Li3PS2Se2 (P-42m), Cmm2 order with 57% unlike pairs by DFT (PBE) → transverse elastic wave velocity in the polycrystal 2.152 km s⁻¹, Debye characteristic temperature from elastic data 257.5 K